Within transition-state theory on rev-vdW-DF2//r2SCAN+rVV10, the reaction MoO2Cl2 → MoO2Cl* + Cl* at a full inhibitor layer of thiophene (bound by thiophene → C4H3S* + ½ H2; 3.9 per nm²), less one molecule per cell, on TiN(100) (clean surface) (cell footprint 1.78 nm², gas pressure set to 10 Pa) (remark: not checked against measurements; its electronic state is in doubt; the inhibitors move aside, over an unknown barrier; with estimated vibrations) is found to have a Arrhenius activation energy of the reaction from the adsorbed state (400 °C) of 0.83 eV, a log10 of the rate constant of the reaction from the adsorbed state in s⁻¹ (400 °C) of 7.0, a log10 of the reverse rate constant in s⁻¹ (400 °C) of 9.3 and a log10 of the forward rate per site in s⁻¹, ignoring the reverse reaction (400 °C) of 4.2. Within transition-state theory on HSE06-D3(BJ)//r2SCAN+rVV10, the reaction N-H* + MoO2Cl2 → N-MoO2Cl* + HCl at a full inhibitor layer of benzenethiol (bound by PhSH + NH2* → C6H5S* + NH3; 3.4 per nm²), less one molecule per cell, on a-Si$_{3}$N$_{4}$ with 4.3 NH$_{2}$/nm² and 4.3 NH/nm² (cell footprint 1.16 nm², gas pressure set to 10 Pa) (remark: not checked against measurements; its edge-sharing tetrahedra may be unusually reactive; one patch of a glass that a learned potential made; the slab has a lower form; with estimated vibrations) is found to have a Arrhenius activation energy of the reaction from the adsorbed state (400 °C) of 1.36 eV, a log10 of the rate constant of the reaction from the adsorbed state in s⁻¹ (400 °C) of 3.0 and a log10 of the reaction probability per collision (400 °C) of -4.7. The reaction O-H* + Ru(cymene)(chd) → O-Ru(cymene)(chd·H)* (Ru(cymene)(chd) = (1,3-cyclohexadiene)(p-cymene)ruthenium) at a full inhibitor layer of bis(dimethylamino)dimethylsilane (bound by SiMe2(NMe2)2 + H* → SiC4H12N* + C2H7N; 2.1 per nm²) on amorphous SiO$_{2}$ surface with an OH density of 4.1 nm⁻² (cell footprint 1.45 nm², gas pressure set to 10 Pa) was studied in transition-state theory on optB88-vdW//r2SCAN+rVV10 (remark: not checked against measurements; an unconfirmed saddle; one patch of a glass that a learned potential made; the slab has a lower form; with estimated vibrations), where its Arrhenius activation energy of the reaction from the adsorbed state (250 °C) equals 1.77 eV, its log10 of the rate constant of the reaction from the adsorbed state in s⁻¹ (250 °C) equals -5.1, its log10 of the reverse rate constant in s⁻¹ (250 °C) equals 11.1 and its log10 of the forward rate per site in s⁻¹, ignoring the reverse reaction (250 °C) equals -9.7. The reaction [C6H6N]* + Hf(MeCp)2Me(OMe) → Me* + [C6H6N]Hf(MeCp)2(OMe) (Hf(MeCp)2Me(OMe) = methoxo(methyl)bis(methylcyclopentadienyl)hafnium) at a full inhibitor layer of aniline (bound by aniline → C6H6N* + ½ H2; 5.4 per nm²), less one molecule per cell, on bare Cu(111) slab (cell footprint 1.48 nm², gas pressure set to 10 Pa) was studied in transition-state theory on r2SCAN+rVV10 (remark: not checked against measurements; a higher saddle may lie on the way; a surface atom is drawn up, over an unknown barrier; an inhibitor lifts off the surface, over an unknown barrier; from a constrained structure, not a true saddle; with estimated vibrations), where its Arrhenius activation energy of the reaction from the adsorbed state (250 °C) equals 1.91 eV, its log10 of the prefactor of the reaction from the adsorbed state in s⁻¹ (250 °C) equals 11.6, its log10 of the rate constant of the reaction from the adsorbed state in s⁻¹ (250 °C) equals -6.8, its log10 of the reverse rate constant in s⁻¹ (250 °C) equals 9.7 and its log10 of the reaction probability per collision (250 °C) equals -20.7. Within transition-state theory on optB88-vdW//r2SCAN+rVV10, the reaction O-H* + HfCp2Me2 → O-Hf(C5H5)2Me* + CH4 (HfCp2Me2 = bis(cyclopentadienyl)dimethylhafnium) at a full inhibitor layer of (dimethylamino)trimethylsilane (bound by SiMe3(NMe2) + H* → SiC3H9* + C2H7N; 2.5 per nm²) on amorphous HfO$_{2}$ surface with an OH density of 6.7 nm⁻² (cell footprint 1.19 nm², gas pressure set to 10 Pa) (remark: not checked against measurements; one patch of a glass that a learned potential made; with estimated vibrations) is found to have a Arrhenius activation energy of the reaction from the adsorbed state (250 °C) of 2.06 eV, a log10 of the rate constant of the reaction from the adsorbed state in s⁻¹ (250 °C) of -8.6, a log10 of the reverse rate constant in s⁻¹ (250 °C) of -11.8, a Arrhenius activation energy of desorption of the gaseous product (250 °C) of 0.09 eV, a log10 of the rate constant of desorption of the gaseous product in s⁻¹ (250 °C) of 12.0 and a log10 of the reaction probability per collision (250 °C) of -17.7. The reaction Ru(EtCp)(dmpd) → C14H19Ru* + H* (by C-H scission; Ru(EtCp)(dmpd) = (2,4-dimethylpentadienyl)(ethylcyclopentadienyl)ruthenium) at a full inhibitor layer of pyridine (bound by pyridine → pyridine*; 2.5 per nm²), less one molecule per cell, on bare Ru(0001) slab (cell footprint 1.57 nm², gas pressure set to 10 Pa) was studied in transition-state theory on r2SCAN+rVV10 (remark: not checked against measurements; an unconfirmed saddle; with estimated vibrations), where its Arrhenius activation energy of the reaction from the adsorbed state (250 °C) equals 0.24 eV, its log10 of the prefactor of the reaction from the adsorbed state in s⁻¹ (250 °C) equals 13.1, its log10 of the rate constant of the reaction from the adsorbed state in s⁻¹ (250 °C) equals 10.8, its log10 of the reverse rate constant in s⁻¹ (250 °C) equals 5.9 and its log10 of the reaction probability per collision (250 °C) equals 0.0. The reaction N-H* + RuCp2 → N-Ru(C5H5)* + CpH (RuCp2 = bis(cyclopentadienyl)ruthenium) on AlN(0001) fully covered by NH$_{2}$ and NH$_{3}$ in a 3:1 ratio, one per top Al site (cell footprint 1.00 nm², gas pressure set to 10 Pa) was studied in transition-state theory on r2SCAN+rVV10 (remark: this method missed its lab check on sticking probabilities; the polar slab has an unscreened field), where its Arrhenius activation energy of the reaction from the adsorbed state (250 °C) equals 3.46 eV, its log10 of the prefactor of the reaction from the adsorbed state in s⁻¹ (250 °C) equals 12.8, its log10 of the rate constant of the reaction from the adsorbed state in s⁻¹ (250 °C) equals -20.5, its log10 of the reverse rate constant in s⁻¹ (250 °C) equals 12.7 and its log10 of the reaction probability per collision (250 °C) equals -32.4. Within transition-state theory on r2SCAN+rVV10, the reaction C4H10O3P* + H2 → BuPO3H2 + H* at a full inhibitor layer of butylphosphonic acid (bound by BuPO3H2 → PC4H10O3* + ½ H2; 5.4 per nm²) on bare W(110) slab (cell footprint 1.48 nm², gas pressure set to 10 Pa) (remark: this method missed its lab check on layers' densities and losses) is found to have a Arrhenius activation energy of the reaction from the adsorbed state (250 °C) of 1.46 eV, a log10 of the prefactor of the reaction from the adsorbed state in s⁻¹ (250 °C) of 13.0, a log10 of the rate constant of the reaction from the adsorbed state in s⁻¹ (250 °C) of -1.1, a log10 of the reverse rate constant in s⁻¹ (250 °C) of 9.7, a Arrhenius activation energy of desorption of the gaseous product (250 °C) of 1.88 eV and a log10 of the prefactor of desorption of the gaseous product in s⁻¹ (250 °C) of 22.2.